{"formula": "Sn3Te2S2", "sg": "P-1", "case": "point defect Sb_Te, substitution level 1/10", "xc": "rev-vdW-DF2", "remark": "doubtful: it includes the strain energy of another functional's geometry", "energy of substitution [eV]": 0.73}
{"formula": "Ni5ZrSi", "sg": "P4/mmm", "case": "point defect Fe_Ni (12-fold site), substitution level 1/20", "xc": "MACE-MPA-0 (machine-learned potential)", "energy of substitution [eV]": 0.82}
{"formula": "Cd6MgSe3Te4", "sg": "R3m", "case": "point defect Bi_Cd (site 5 of 6), substitution level 1/18", "xc": "BEEF-vdW", "remark": "doubtful: it includes the strain energy of another functional's geometry", "energy of substitution [eV]": 1.57}
{"formula": "PdZrSi", "sg": "Pnma", "case": "point defect Ga_Si, substitution level 1/8", "xc": "SevenNet-l3i5 (machine-learned potential)", "energy of substitution [eV]": 0.82}
{"formula": "WV", "sg": "Pm-3m", "case": "point defect Mo_V, substitution level 1/16", "xc": "DFT-HSE06", "energy of substitution [eV]": -0.14}
{"formula": "In2Au", "sg": "Fm-3m", "case": "point defect Ge_Au, substitution level 1/8", "xc": "DFT-r2SCAN", "remark": "doubtful", "energy of substitution [eV]": 1.33}
{"formula": "Ir7Ni", "sg": "Fm-3m", "case": "Zn substituting for Ni, 1 in 4", "xc": "MACE-MPA-0 (machine-learned potential)", "energy of substitution [eV]": -0.32}
{"formula": "NiFeB", "sg": "Pnma", "case": "point defect C_B, substitution level 1/8", "xc": "r2SCAN+rVV10", "energy of substitution [eV]": 1.67}